Q: What does HSE06 on r²SCAN geometries give for Al interstitial in a-CaMgSi2O6 (net charge 0, mean of per-cell minimum-energy sites) (remark: not checked against measurements; a learned potential made the glass; charge or spin leaves the guest in some cells)?
A: The solution energy (against a free Al atom) is -2.53 eV.

Q: What does PBE0-D3(BJ) on r²SCAN+rVV10 geometries give for one H2O molecule in Zr2Al2O7 (amorphous) (at the minimum-energy site of one simulation cell, centre 2.06 Å from the closest atom of the guest-free glass, closest contact H···O = 1.32 Å) (remark: not checked against measurements; a learned potential made the glass; bonds of the glass change; for the intact gas, which may also react with the glass)?
A: The solution energy (from the free gas, negative if bound) is -0.69 eV.

Q: What does r²SCAN+rVV10 give for one Ar atom in porous organosilicate glass (SiCOH) with two methyl groups to three Si (modelled as Si27C18O45H54) (at one cell's lowest site, centred 2.85 Å from the nearest atom of the undisturbed glass, closest contact Ar to H 2.89 Å) (remark: not checked against measurements; the glass is a bond-switching model)?
A: The solution energy (from the free gas, negative if bound) is -0.17 eV and the zero-point correction to the solution energy is 0.01 eV.

Q: What does RPBE on rescaled r²SCAN geometries give for an interstitial N atom in AlOs (space group Pm-3m, cubic) (energetically preferred site, N with 2 Al and 4 Os neighbors, referenced to N2 gas) (remark: not checked against measurements)?
A: The solution energy (without zero-point energy) is 1.56 eV and the solution energy (with zero-point energy from r2SCAN) is 1.59 eV.

Q: What does r2SCAN meta-GGA give for a substitutional Ti impurity at the Si site in NiSi (nickel monosilicide) (space group Pnma, orthorhombic) (rich limits from the elemental reference phases or the onset of spontaneous vacancy formation, neglecting secondary compound phases) (remark: not checked against measurements)?
A: The solution energy (Ni-rich, Ti from bulk Ti) is -0.41 eV and the solution energy (Si-rich, Ti from bulk Ti) is 0.54 eV.

Q: What does PBEsol on rescaled r²SCAN geometries give for an interstitial S atom in RuSi (ruthenium monosilicide) (space group Pm-3m, cubic) (energetically preferred site, S with 2 Si and 4 Ru neighbors, referenced to S2 gas) (remark: not checked against measurements; the small cell strains the interstitial, raising its energy)?
A: The solution energy (without zero-point energy) is 5.52 eV and the solution energy (with zero-point energy from r2SCAN) is 5.57 eV.

Q: What does HSE06 on r²SCAN geometries give for Ir interstitial in a-SiO2 (charge q = +1, EF − E_VBM = Eg/2, mean of the per-cell minimum-energy sites) (remark: not checked against measurements; a learned potential made the glass)?
A: The solution energy (against a free Ir atom) is -1.39 eV.

Q: What does PBEsol on r²SCAN geometries give for an extra Bi atom in amorphous TaN (relaxed from the largest voids, mean over sites) (remark: not checked against measurements; a learned potential made the glass)?
A: The solution energy (against bulk Bi) is 2.00 eV.

Task: estimate the HSE06 on r²SCAN geometries result for an interstitial Mo atom in porous organosilicate glass (SiCOH) with two methyls per three Si atoms (net charge 0, mean of per-cell minimum-energy sites) (remark: not checked against measurements; the glass is a bond-switching model).
Answer: solution energy (against a free Mo atom) -0.64 eV

Task: estimate the rev-vdW-DF2 on r²SCAN+rVV10 geometries result for one He atom in Si3N4 (amorphous) (at the minimum-energy site of one simulation cell, centre 2.7 Å from the closest atom of the guest-free glass, closest contact He···N = 2.71 Å) (remark: not checked against measurements; a learned potential made the glass).
Answer: solution energy (from the free gas, negative if bound) 0.08 eV

Q: What does PBEsol on r²SCAN geometries give for an extra Mo atom in amorphous GeO2 (charge 0, mean over cells' lowest sites) (remark: not checked against measurements; a learned potential made the glass)?
A: The solution energy (against bulk Mo) is 0.53 eV and the solution energy (against a free Mo atom) is -6.58 eV.

Task: estimate the PBEsol on r²SCAN geometries result for an extra Mo atom in amorphous La2O3 (charge +5, Fermi level at mid-gap, mean over cells' lowest sites) (remark: not checked against measurements; a learned potential made the glass; the glass settled further in some cells; this method may prefer other sites).
Answer: solution energy (against bulk Mo) 0.29 eV and solution energy (against a free Mo atom) -6.83 eV